Calculated properties

formula  space group  system  method  energy of a vacancy of Te in a face [eV]
2H-MoTe<sub>2</sub>  -  element: Te  r2SCAN+rVV10  1.88
MgSc2HfTe6  Fdd2  -  r2SCAN+rVV10  2.67
SrY<sub>2</sub>ThTe<sub>6</sub>  C2/m, No. 12  element: Te  r2SCAN+rVV10  3.81
Lu<sub>2</sub>Te<sub>3</sub>  Fddd, No. 70  -  r2SCAN+D4  4.10